Calculated properties

At the VASP (PBE) level, TiN on 1.8 nm HfO2 and 0.5 nm SiO2, cap plane with 1 La, oxygen plane with 3 N, contact plane with 4 W shows a gate-source threshold voltage of -0.399 V, a base-10 logarithm of the gate leakage current density of 0.0962 A/cm², a channel sheet density Ns of 21.8 10¹²/cm² and an effective workfunction of 3.80 eV.

At the DFT code (PBE) level, the TiC–HfO2–SiO2 heterostructure with 2.8 nm of HfO2, 0.4 nm of SiO2, an oxygen plane hosting 3 N and a contact plane hosting 4 W shows a gate-source threshold voltage of 0.107 V, a channel sheet density Ns of 10.1 10¹²/cm², an effective workfunction of 4.31 eV and a work of separation (WoS) of 6.44 J/m2.